First-principles data

Task: estimate the r²SCAN (on a learned potential's structures, which DFT didn't relax again where its forces were small, with any size correction from that potential's own relaxations) result for TlTiSbO6 [P312].
Answer: activation barrier for oxygen vacancy migration in three dimensions 1.55 eV

Q: What does r²SCAN+U (on a learned potential's structures, which DFT didn't relax again where its forces were small, with any size correction from that potential's own relaxations) give for orthorhombic perovskite scandium chromite (remark: here with no correction for the supercell's size)?
A: The activation barrier for oxygen vacancy migration in three dimensions is 1.00 eV.

Q: What does r²SCAN (on a learned potential's structures, which DFT didn't relax again where its forces were small, with any size correction from that potential's own relaxations) give for the zinc gallium tin oxide ZnGa2SnO6 [R3, no. 146]?
A: The activation barrier for oxygen vacancy migration in three dimensions is 1.34 eV.

Q: What does r²SCAN (on a learned potential's structures, which DFT didn't relax again where its forces were small, with any size correction from that potential's own relaxations) give for ferroelectric lithium metatantalate [R3c, no. 161] (remark: here with no correction for the supercell's size)?
A: The activation barrier for oxygen vacancy migration in three dimensions is 0.92 eV.

Q: What does r²SCAN+U (on a learned potential's structures, which DFT didn't relax again where its forces were small, with any size correction from that potential's own relaxations) give for ilmenite-type MnGeO3 [R-3] (ion: O, by: vacancy, directions: 3)?
A: The activation barrier for oxygen vacancy migration in three dimensions is 2.06 eV.

Task: estimate the r²SCAN (on a learned potential's structures, which DFT didn't relax again where its forces were small, with any size correction from that potential's own relaxations) result for wolframite indium orthotantalate [P2/c, no. 13].
Answer: activation barrier for oxygen vacancy migration in three dimensions 1.66 eV

Q: What does r²SCAN+U (on a learned potential's structures, which DFT didn't relax again where its forces were small, with any size correction from that potential's own relaxations) give for the strontium cobalt oxide Sr3Co2O6 [C2/c, no. 15] (remark: here with no correction for the supercell's size)?
A: The activation barrier for oxygen vacancy migration in three dimensions is 1.47 eV.

Task: estimate the r²SCAN+U (on a learned potential's structures, which DFT didn't relax again where its forces were small, with any size correction from that potential's own relaxations) result for NiAg2GeO4 [P2/m, no. 10] (ion: O, by: vacancy, directions: 3) (remark: here with no correction for the supercell's size).
Answer: activation barrier for oxygen vacancy migration in three dimensions 3.61 eV

Task: estimate the r²SCAN (on a learned potential's structures, which DFT didn't relax again where its forces were small, with any size correction from that potential's own relaxations) result for the aluminum molybdenum oxide Al2MoO6 [P42/mnm, no. 136].
Answer: activation barrier for oxygen vacancy migration in three dimensions 1.61 eV

Task: estimate the r²SCAN (on a learned potential's structures, which DFT didn't relax again where its forces were small, with any size correction from that potential's own relaxations) result for the gadolinium indium oxide Gd3In5O12 [Ia-3d, no. 230] (remark: here with no correction for the supercell's size).
Answer: activation barrier for oxygen vacancy migration in three dimensions 0.46 eV

Task: estimate the r²SCAN (on a learned potential's structures, which DFT didn't relax again where its forces were small, with any size correction from that potential's own relaxations) result for cubic potassium tantalum oxide.
Answer: activation barrier for oxygen vacancy migration in three dimensions 0.95 eV

Q: What does r²SCAN+rVV10 (on a learned potential's structures, which DFT didn't relax again where its forces were small, with any size correction from that potential's own relaxations) give for wolframite-type scandium orthoniobate [P2/c, no. 13] (remark: here with no correction for the supercell's size)?
A: The activation barrier for oxygen vacancy migration in three dimensions is 1.41 eV.